Computed values

ωB97X-D3(BJ) predicts that the metathesis reaction RhCl3 + BH3 → RhHCl2 + BH2Cl in the gas phase (remark: a ground state's spin is unsure) has an entropy of reaction at 298 K and 1 bar of 30.8 J/(mol K) and a zero-point energy correction to the reaction enthalpy of 0.1 kJ/mol.